When α-PbO2-type TiO2 with 1 La for Ti and 1 Sb for Ti in 16 formula units (lowest arrangement found, stress-free, space group P1) is calculated with r2SCAN+rVV10 (remark: not checked against measurements; the α-PbO2-type cell is partly reconstructed; the α-PbO2-type cell's phonons weren't tested), the average length of the bonds to titanium is 1.938 Å, the effective co-ordination number of titanium is 5.3, the average length of the bonds to antimony is 2.002 Å, the effective co-ordination number of antimony is 6, the average length of the bonds to lanthanum is 2.326 Å and the effective co-ordination number of lanthanum is 6.1.